Calculated properties

compound  case  method  result
gas-phase protonolysis TS for SiF4 + HBr → SiBrF3 + HF  singlet path  ωB97X-D3(BJ)  imaginary-mode wavenumber (magnitude) 577 cm⁻¹; q_Hirshfeld (first reactant fragment) -0.08 e
transition state of the gas-phase ligand exchange Ni(CH2CHCH2)Cp + SiCl4 → NiCpCl + SiCl3CH2CHCH2  triplet path  ωB97X-D3(BJ)  imaginary-mode wavenumber (magnitude) 226 cm⁻¹; q_Hirshfeld (first reactant fragment) 0.00 e; net unpaired spin population on the atoms from the first reactant 1.90
the transition state of the gas-phase abstraction Sc(Me-amd)3 + H → Sc(CH3NC(CH2)NCH3)(Me-amd)2 + H2  doublet path; Me-amd: N,N'-dimethylacetamidinate  ωB97X-D3(BJ)  imaginary-mode wavenumber (magnitude) 1469 cm⁻¹; q_Hirshfeld (first reactant fragment) 0.01 e; net unpaired spin population on the atoms from the first reactant 0.57
first transition state in the aqueous cleavage of the In-O bond of In(OH)2(H2O)-OGa(OH)2(H2O) (a cluster model of an oxide of In, Ga, Zn or Sn, such as IGZO or ITO) by H3PO4  3 further explicit waters, etchant at 1 mol/L, a path on which the metal first binds the new group; at this point: In-O forms  B3LYP-D4/C-PCM  abs(ν_imag) 73 cm⁻¹; interatomic distance r(In-O) for the developing bond 2.575 Å
abstraction saddle point of the gas-phase reaction Zn(CH3)2 + NH2 → Zn(CH2)(CH3) + NH3  doublet path  ωB97X-D3(BJ)  imaginary-mode wavenumber (magnitude) 1740 cm⁻¹; q_Hirshfeld (first reactant fragment) 0.08 e; net unpaired spin population on the atoms from the first reactant 0.47
transition state of the gas-phase reaction Hf(MeCp)2(CH3)2 + cyclo[OSiH2OSiH2] → Hf(OSiH2OSiH2(cyclo[C(CH3)CHCHCHCH]))(MeCp)(CH3)2  singlet path; second reactant: a molecular model of a siloxane ring of two Si; surface modeled: silica  ωB97X-D3(BJ)  imaginary-mode wavenumber (magnitude) 146 cm⁻¹; q_Hirshfeld (first reactant fragment) 0.21 e
gas-phase silyl-transfer TS leading from the reactants ScCl3 and Si2Cl6 to the products Sc(SiCl3)Cl2 and SiCl4  singlet path  ωB97X-D3(BJ)  imaginary-mode wavenumber (magnitude) 99 cm⁻¹; length of the shorter additional bond between the reactants (Sc-Cl) 2.50 Å; MBO(Sc–Cl) for the shorter additional inter-reactant bond 0.53; length of the longer additional bond between the reactants (Sc-Cl) 2.59 Å; Mayer bond order of the longer additional Sc-Cl bond between the two reactants 0.40; internuclear distance R(Sc–Si) of the additional bond between the two reactant fragments 3.12 Å
transition state for gas-phase ligand exchange between MoI4 and SiH(CH3)3 to give MoHI3 and SiI(CH3)3  triplet path  ωB97X-D3(BJ)  imaginary-mode wavenumber (magnitude) 127 cm⁻¹; internuclear distance R(Mo–Si) of the additional bond between the two reactant fragments 2.96 Å; MBO(Mo–Si) for the additional bond between reactants 1 and 2 0.31; q_Hirshfeld (first reactant fragment) -0.10 e; net unpaired spin population on the atoms from the first reactant 1.98
transition state of the gas-phase protolysis TaH2Cp2(OH) + H2O → TaHCp2(OH)2 + H2  singlet path  ωB97X-D3(BJ)  imaginary-mode wavenumber (magnitude) 1061 cm⁻¹; internuclear distance R(Ta–H) of the additional bond between the two reactant fragments 2.00 Å; MBO(Ta–H) for the additional bond between reactants 1 and 2 0.23; q_Hirshfeld (first reactant fragment) 0.07 e
transition state of the gas-phase ligand exchange Rh(acac)(cod) + BCl3 → Rh(cod)Cl + BCl2OC(CH3)(CHC(CH3)(O))  singlet path, step 2 of 2; acac: acetylacetonate, cod: 1,5-cyclooctadiene  ωB97X-D3(BJ)  imaginary-mode wavenumber (magnitude) 77 cm⁻¹; q_Hirshfeld (first reactant fragment) 0.30 e
transition state for gas-phase ligand exchange between SiHCl3 and SiF4 to give SiHCl2F and SiClF3  singlet path  ωB97X-D3(BJ)  imaginary-mode wavenumber (magnitude) 152 cm⁻¹; q_Hirshfeld (first reactant fragment) 0.14 e
transition state of the gas-phase oxidative addition Ir(hfac)(CO) + H2O → IrH(hfac)(OH)(CO)  singlet path; hfac: hexafluoroacetylacetonate  ωB97X-D3(BJ)  imaginary-mode wavenumber (magnitude) 1157 cm⁻¹; q_Hirshfeld (first reactant fragment) 0.04 e
transition state of the oxygen-transfer reaction RhH(PF3)3 + N2O → RhH(O)(PF3)3 + N2 in the gas phase  triplet path, step 1 of 2  ωB97X-D3(BJ)  imaginary-mode wavenumber (magnitude) 36 cm⁻¹; internuclear distance R(Rh–N) of the additional bond between the two reactant fragments 2.75 Å; MBO(Rh–N) for the additional bond between reactants 1 and 2 0.19; q_Hirshfeld (first reactant fragment) 0.40 e; net unpaired spin population on the atoms from the first reactant 1.00
transition state of the gas-phase abstraction Co(Me-amd)2 + CH3 → Co(CH3NC(CH2)NCH3)(Me-amd) + CH4  quintet path; Me-amd: N,N'-dimethylacetamidinate  ωB97X-D3(BJ)  imaginary-mode wavenumber (magnitude) 1740 cm⁻¹; q_Hirshfeld (first reactant fragment) -0.02 e; net unpaired spin population on the atoms from the first reactant 3.48
gas-phase protonolysis TS for In(CH3)2I + HI → In(CH3)I2 + CH4  singlet path  ωB97X-D3(BJ)  imaginary-mode wavenumber (magnitude) 978 cm⁻¹; q_Hirshfeld (first reactant fragment) 0.00 e
second TS of aqueous Y–O bond scission by the HF/H3O⁺ pair in YF2(H2O)-OY(OH)2(H2O) (a molecular model of Y2O3)  3 further explicit waters, etchant at 1 mol/L, its parts already together, a path on which the metal first binds the new group; at this point: Y-O breaks  B3LYP-D4/C-PCM  abs(ν_imag) 79 cm⁻¹
transition state of the gas-phase oxidative addition Rh(acac)(cod) + CH3CH2I → Rh(C2H5)(acac)(cod)I  singlet path; acac: acetylacetonate, cod: 1,5-cyclooctadiene  ωB97X-D3(BJ)  imaginary-mode wavenumber (magnitude) 368 cm⁻¹; q_Hirshfeld (first reactant fragment) 0.00 e
gas-phase Mo(N(CH3)2)4/SiH2Cl2 silylation transition state leading to Mo(N(CH3)2)3(SiHCl2) + HN(CH3)2  singlet path, step 1 of 2  ωB97X-D3(BJ)  imaginary-mode wavenumber (magnitude) 691 cm⁻¹; q_Hirshfeld (first reactant fragment) 0.39 e
transition state for protolytic elimination of HCl from Ti(CH3)Cl3 + CH3CH(CH3)OH to form Ti(CH3CH(CH3)O)(CH3)Cl2 in the gas phase  singlet path  ωB97X-D3(BJ)  imaginary-mode wavenumber (magnitude) 651 cm⁻¹; q_Hirshfeld (first reactant fragment) -0.10 e